DFT (r2SCAN) run on SrLa2Ga6 (P6/mmm) finished: occupation n_4p per Ga atom = 2.3, band center ε_4p − E_F of occupied Ga states = -2.21 eV
DFT (r2SCAN) run on Li2BiPuS4 (P2/m) finished: occupation n_3p per S atom = 4.8, normalized first moment of the occupied S 3p projected density of states about the VBM = -2.87 eV
DFT (r2SCAN) run on YHfPt4Ga2 (P-6m2) finished: occupation n_4d per Y atom = 2.0, band center ε_4d − E_F of occupied Y states = -2.83 eV, occupation n_5d per Hf atom = 2.8, band center ε_5d − E_F of occupied Hf states = -3.14 eV, occupation n_5d per Pt atom = 8.9, band center ε_5d − E_F of occupied Pt states = -3.71 eV
DFT (r2SCAN) run on GaCdRbF₆ (Imma, no. 74) finished: occupation n_4p per Ga atom = 0.6, normalized first moment of the occupied Ga 4p projected density of states about the VBM = -3.47 eV, occupation n_2p per F atom = 5.7, normalized first moment of the occupied F 2p projected density of states about the VBM = -1.79 eV
DFT (r2SCAN) run on La3NiAl3Si2 (P-62m) finished: occupation n_3p per Al atom = 2.1, band center ε_3p − E_F of occupied Al states = -2.99 eV, occupation n_3p per Si atom = 2.9, band center ε_3p − E_F of occupied Si states = -2.31 eV
DFT (r2SCAN) run on Au₁₄PdSb (Amm2, no. 38) finished: occupation n_5p per Sb atom = 3.4, band center ε_5p − E_F of occupied Sb states = -4.59 eV
DFT (r2SCAN) run on Au₂Ag₆Pd (C2/m, no. 12) finished: occupation n_4d per Pd atom = 9.6, band center ε_4d − E_F of occupied Pd states = -2.08 eV, occupation n_4d per Ag atom = 9.9, band center ε_4d − E_F of occupied Ag states = -4.60 eV, occupation n_5d per Au atom = 9.8, band center ε_5d − E_F of occupied Au states = -4.33 eV
DFT (r2SCAN) run on Au₈Ag₂Ca (C2/m, no. 12) finished: occupation n_4d per Ag atom = 9.9, band center ε_4d − E_F of occupied Ag states = -4.56 eV, occupation n_5d per Au atom = 9.8, band center ε_5d − E_F of occupied Au states = -4.34 eV
DFT (r2SCAN) run on Sc4Fe2In5 (P2/m) finished: occupation n_3d per Sc atom = 1.9, band center ε_3d − E_F of occupied Sc states = -1.57 eV, occupation n_3d per Fe atom = 6.8, band center ε_3d − E_F of occupied Fe states = -2.08 eV, occupation n_5s per In atom = 1.2, band center ε_5s − E_F of occupied In states = -5.62 eV
r2SCAN+rVV10 run on C₆H₁₂N₂O₂S (P1̄, no. 2) finished: occupation n_2p per N atom = 3.7, normalized first moment of the occupied N 2p projected density of states about the VBM = -5.69 eV, occupation n_3p per S atom = 4.4, normalized first moment of the occupied S 3p projected density of states about the VBM = -1.09 eV
r2SCAN+U run on nickel gallium oxide (P4₁22, no. 91) finished: occupation n_2p per O atom = 5.0, normalized first moment of the occupied O 2p projected density of states about the VBM = -3.18 eV
DFT (r2SCAN) run on MnH₄P₂O₄ (R3̄, no. 148) finished: occupation n_2p per O atom = 5.1, normalized first moment of the occupied O 2p projected density of states about the VBM = -4.50 eV